Simulation summary

[r²SCAN+rVV10 on rescaled r²SCAN geometries] Al₃Sc intermetallic [Pm3̄m], B at a vacancy trap on the Al sublattice, B coordination: 4 Al + 4 Sc, vacancy E_f included, reference states: α-B (rhombohedral) and pure Al (remark: not checked against measurements): solution energy (without zero-point energy) = 2.30 eV
[PBEsol on r²SCAN geometries] Ga_i in amorphous SiO₂, charge state q = +1, electron chemical potential at midgap, average over the cells' most stable sites (remark: not checked against measurements; a learned potential made the glass): solution energy (against bulk Ga) = 0.98 eV, solution energy (against a free Ga atom) = -2.09 eV